[r2SCAN] orthorhombic LaRh₂Si [Cmcm]: density ρ = 8.21 g/cm³, decomposition energy (negative if stable) = -31 meV atom⁻¹, cohesive energy (E_coh) = 5.93 eV/atom, electronic density of states at the Fermi level N(EF) = 0.40 per eV per atom
[RPBE] rhombohedral HfTiN₂ (10-14) [R-3m], slab: large: RPBE adsorption energy of H = -0.21 eV